At the GGA-PBEsol level, F diffusion along the Σ3(112)[1$\bar{1}$0] symmetric tilt GB in bcc Mo (remark: the same calculation in r2SCAN missed its lab check) shows an activation enthalpy of diffusion in the [1$\bar{1}$0] direction, including any defect formation enthalpy of 0.84 eV, an activation enthalpy of diffusion in the [11$\bar{1}$] direction, including any defect formation enthalpy of 0.95 eV, a minimum activation energy over directions, referenced to bulk diffusion of 0.19 eV and an activation energy in the easiest direction minus the bulk value, plus the segregation energy of -0.63 eV.